Simulation summary

Within r2SCAN+U, V_O⁰ in MoO6Te (R-3) (O-rich) is found to have a formation energy of 1.57 eV.

Within DFT (r2SCAN), Ni4SmSn (Cmmm) is found to have a density of 9.13 g/cm³, an energy above competing phases of 13 meV/atom and a states at Fermi level of 0.81 per eV per atom.

Within DFT (PBE), BaGa2Ir2 (I4/mmm) is found to have a density of 10.50 g/cm³, a cohesive energy of 4.84 eV/atom and a states at Fermi level of 0.30 per eV per atom.

Within DFT (r2SCAN), LiInW2O8 (C2/c) is found to have a density of 7.41 g/cm³, an energy above competing phases of -37 meV/atom and a cohesive energy of 5.84 eV/atom. As measured, it has a density of 7.31 g/cm³ (single crystal).

Within VASP (PBEsol with hybrid band edges), Li-doped CuBr (10^20.5 cm⁻³) grown at 100 °C with an anion share of 1 is found to have a log10 of the holes per cm³ of 15.28, an acceptor level of 0.238 eV, a log10 of the compensating charge per cm³ of 18.45 and a supersaturation of -0.101 eV.

Within DFT (r2SCAN), CuGeY (P6_3/mmc) is found to have a net magnetic moment of 0.00 μB/atom.

BrPSr2 (R-3m) was studied in r2SCAN+rVV10, where its net magnetic moment equals 0.00 μB/atom.

F6HgSn (R-3) was studied in hybrid DFT (HSE06), where its computed band gap equals 4.51 eV.

Within DFT (PBE), BaGe2Ni2 (I4/mmm) is found to have a volume of 20.6 Å³/atom.

GaH2Rb (Cmcm) was studied in DFT (r2SCAN), where its computed band gap equals 1.27 eV.

AlHKP (P3m1) was studied in DFT (r2SCAN), where its density equals 2.02 g/cm³, its energy above competing phases equals 8 meV/atom and its cohesive energy equals 3.16 eV/atom.

Within r2SCAN+rVV10, Al4As3S2Tl (I4_1md) is found to have a volume of 23.6 Å³/atom.